Simulation summary

an α-In2Se3-type monolayer of In2Te3, in a form that is polar, but stacked as AbBaC, on its own relaxed lattice
functional: DFT (r2SCAN)
remark: not checked against measurements
relative energy with respect to the polar structure: 9.51 meV per 5-atom cell

nitrogen vacancy near the interface of (1-100)-oriented GaN with Si3N4, 6.3 Å deep in GaN, measured from interface 2, 4-fold coordinated by Ga
functional: hybrid DFT (HSE06)
remark: one site in one model
total spin moment in charge state 0: 1 Bohr magnetons
minimum Ga–Ga distance across the vacancy (q = 0): 2.91 Å
largest local magnetic moment by Hirshfeld analysis, on Ga, charge state 0: 0.16 Bohr magnetons